Simulation summary

At the PBE level, rhombohedral TiHf$_{3}$C$_{3}$N (R3m, no. 160) shows an E$_{f}$ of -1.2 eV per atom.
At the LDA level, orthorhombic NaIO$_{2}$Cl$_{2}$ (Cmcm, no. 63) (remark: doubtful: it includes the strain energy of another functional's geometry) shows an E$_{f}$ of -1.1 eV per atom.
According to PBEsol, W3GeSi5 (Cm) (remark: doubtful: it includes the strain energy of another functional's geometry) has an E$_{f}$ of -0.3 eV per atom.
At the r2SCAN level, orthorhombic Ti$_{3}$NbSi$_{4}$ (titanium niobium silicide) (Pmmm, no. 47) shows an E$_{f}$ of -0.5 eV per atom.
At the MACE-MPA-0 (machine-learned potential) level, orthorhombic intermetallic NbTa$_{2}$Al$_{6}$ (C222, no. 21) shows an E$_{f}$ of -0.2 eV per atom.
At the revPBE level, orthorhombic WGe$_{2}$SiO$_{8}$ (Cmm2, no. 35) (remark: doubtful: it includes the strain energy of another functional's geometry) shows an E$_{f}$ of -1.6 eV per atom.
In the lab, AgBr (Fm-3m) shows a formation enthalpy of -100.37 kJ/mol, or -0.52013 eV/atom (298 K). According to PBE+D4, rock-salt silver bromide has an E$_{f}$ of -0.5 eV per atom.
At the PBE+SOC level, monoclinic Al$_{8}$As$_{5}$Sb$_{3}$ (Cm, no. 8) (remark: doubtful: it includes the strain energy of another functional's geometry) shows an E$_{f}$ of -0.3 eV per atom.
According to RPBE, YNbO4 (Pmc21) (remark: doubtful: it includes the strain energy of another functional's geometry) has an E$_{f}$ of -2.9 eV per atom.
At the revPBE level, hexagonal Sc$_{2}$AgGeN$_{4}$ (P-6m2, no. 187) (remark: doubtful: it includes the strain energy of another functional's geometry) shows an E$_{f}$ of -0.3 eV per atom.
According to TPSS, orthorhombic K$_{4}$Ag$_{2}$AsBi (Amm2, no. 38) (remark: doubtful: it includes the strain energy of another functional's geometry) has an E$_{f}$ of -0.3 eV per atom.
At the PET-OMat-S (machine-learned potential) level, trigonal ReWS$_{2}$Se$_{2}$ (P3m1, no. 156) (remark: doubtful: it includes the strain energy of another functional's geometry) shows an E$_{f}$ of -0.4 eV per atom.
At the SevenNet-0 (machine-learned potential) level, tetragonal CdSnTe$_{2}$ (cadmium tin telluride) (P4mm, no. 99) (remark: doubtful: it includes the strain energy of another functional's geometry) shows an E$_{f}$ of -0.2 eV per atom.
According to r2SCAN, tetragonal PbSi (lead silicide) (I-4m2, no. 119) (remark: doubtful: it includes the strain energy of another functional's geometry) has an E$_{f}$ of 0.6 eV per atom.
At the LDA level, RuCo2PtSi8 (Pmmm) (remark: doubtful: it includes the strain energy of another functional's geometry) shows an E$_{f}$ of -0.5 eV per atom.
At the PBE level, Hf2CN (C2/m) shows an E$_{f}$ of -1.4 eV per atom.